DFT results

We ran optB88-vdW//r2SCAN+rVV10 on the reaction O-H* + Ru(C6H6)(chd) → O-Ru(C6H6)(chd·H)* (Ru(C6H6)(chd) = (benzene)(1,3-cyclohexadiene)ruthenium) on amorphous Ta2O5 with 4.7×10¹⁴ OH/cm² (A = 1.27 nm² per cell) (remark: not checked against measurements; one patch of a glass that a learned potential made; the path runs on past a lower product; the slab has a lower form) and found that its energy change of reaction from isolated reactants to adsorbed products is -0.99 eV. When the reaction cyclo[CH(CH2CH3)CH2CH2CH2CH2CH2]* → cyclo[C(CH2CH3)CH2CH2CH2CH2CH2]* + H* on Mo(111) is calculated with rev-vdW-DF2 (remark: not checked against measurements), the ΔE of reaction with adsorbates at infinite separation is 0.00 eV. We ran r2SCAN+rVV10 on the reaction [C4H9S]* + Hf(NMe2)4 → NMe2* + [C4H9S]Hf(NMe2)3 (Hf(NMe2)4 = tetrakis(dimethylamido)hafnium) at a full inhibitor layer of butanethiol (bound by BuSH + OH* → C4H9S* + H2O; 2.7 per nm²) on amorphous TiO2 with 4.1×10¹⁴ OH/cm² (A = 1.46 nm² per cell) (remark: not checked against measurements; one patch of a glass that a learned potential made) and found that its reaction energy between isolated reactants and isolated products is 0.12 eV. We ran RPBE//r2SCAN+rVV10 on the reaction N-SiH2I* + NH2 → N-SiHI* + NH3 (hydrogen abstraction by a radical; following N-H* + SiH2I2 → N-SiH2I* + HI; the grafted Si is bonded to one NH of the surface) on β-Si3N4(0001) slab with 6.0 NH2 and 6.0 NH surface sites per nm² (in-plane supercell area of 1.50 nm²) (remark: not checked against measurements) and found that its reaction energy with reactants and products at infinite separation is -1.08 eV, its ΔE_rxn from separated reactants to products still adsorbed on the surface is -1.06 eV and its desorption energy of the gaseous byproduct is -0.02 eV. When the reaction O-H* + O-MoOCl3* → (O)2MoOCl2* + HCl (later ligand exchange; following O-H* + MoOCl4 → O-MoOCl3* + HCl; the grafted Mo is bonded to one O and one OH of the surface) on a-SiO2 surface, OH coverage 4.1 nm⁻² (A = 1.45 nm² per surface cell) is calculated with r2SCAN+rVV10 (remark: not checked against measurements; one patch of a glass that a learned potential made), the energy of reaction to the separated products is 0.70 eV, the surface reaction energy excluding product desorption is 0.41 eV and the desorption energy E_des (gaseous product) is 0.29 eV. When the etch step Cl2(g) → Cl (held as an anion, near the surface but with no covalent bond to it) + Cl (on 3 Mo) (Cl2 breaking its Cl-Cl bond) on monolayer MoS2, with one top S in 16 missing (simulation cell of 1.40 nm²) is calculated with HSE06-D3(BJ)//r2SCAN+rVV10 (remark: not checked against measurements), the ΔE (separated reactants → product) is -2.51 eV. We ran rev-vdW-DF2 on the reaction CH3OH* + F* → CH3O* + HF* on Rh(111) (remark: not checked against measurements) and found that its ΔE of reaction with adsorbates at infinite separation is 0.02 eV. When the reaction Si2H6* → 2 SiH3* on Ir(111) precovered with 7.8 Si per nm² (1.03 nm² cell) is calculated with rev-vdW-DF2 (remark: not checked against measurements), the ΔE of reaction with adsorbates at infinite separation is -1.28 eV. We ran rev-vdW-DF2 on the splitting of adsorbed Al(CH3CH(CH2)CH3)Br2 into surface-bound Al(CH3CH(CH2)CH3)Br and one bromine adatom on the Al/Sc-terminated (111) face of Al3Sc (remark: this method puts whole depositions too far uphill) and found that its ΔE of reaction with adsorbates at infinite separation is -0.17 eV. We ran optB88-vdW//rev-vdW-DF2 on the reaction NO* → N* + O* on Si-terminated MnP-type RhSi(011) (axes b < a < c) (remark: not checked against measurements) and found that its ΔE of reaction with adsorbates at infinite separation is -1.19 eV. We ran rev-vdW-DF2 on the reaction N(CH3)2* → CH3NCH2* + H* on Si-terminated NbSi2(10-12) (remark: not checked against measurements) and found that its ΔE of reaction with adsorbates at infinite separation is 0.27 eV. When the reaction Si-F + H2 → Si-H + HF of one molecule with one Si-F bond in fluorosilicate glass (SiOF) with 7% F (modelled as Si36F8O68) (lowest found in a search over such bonds) is calculated with rev-vdW-DF2 on r2SCAN+rVV10 geometries (remark: the same calculation in r2SCAN+rVV10 missed its lab check on reaction energies; the glass is a bond-switching model), the energy of reaction (referenced to the free gas and pristine glass, with the byproduct desorbed to the gas phase, negative when favorable) is 1.25 eV. We ran rev-vdW-DF2 on r2SCAN+rVV10 geometries on the reaction Al-O + H2 → Al-H + H-O of one molecule with one Al-O bond in Al2O3 (amorphous) (minimum from a search over such bonds) (remark: the same calculation in r2SCAN+rVV10 missed its lab check on reaction energies; a learned potential made the glass; the search is unsure in glasses with a metal; includes a lasting rearrangement of the glass) and found that its energy of the product minus that of the free molecule plus the empty glass is 0.49 eV. We ran optB88-vdW//rev-vdW-DF2 on the surface reaction CH3CH2CH2_ads → CH3CHCH2_ads + H_ads on single-crystal W(110) (remark: not checked against measurements) and found that its ΔE of reaction with adsorbates at infinite separation is -0.54 eV. When the reaction Si-H* + MoO2Cl2 → Si-Cl* + MoHO2Cl on 4H-SiC(0001), with one H on each top Si atom (0.98 nm² cell) is calculated with HSE06-D3(BJ)//r2SCAN+rVV10 (remark: not checked against measurements; on the hexagonally stacked one of this polytype's two terraces), the energy change of reaction from isolated reactants to adsorbed products is -0.17 eV, the reaction energy between isolated reactants and isolated products is 0.25 eV and the desorption energy E_des of the gas-phase product is 0.42 eV. We ran optB88-vdW//rev-vdW-DF2 on the reaction Ti(CH3CH(CH3)O)(NH)* → Ti(CH3CH(CH3)OH)N* on N/Ti-terminated TiN(100) (remark: this method puts whole depositions too far uphill) and found that its ΔE of reaction with adsorbates at infinite separation is 2.04 eV.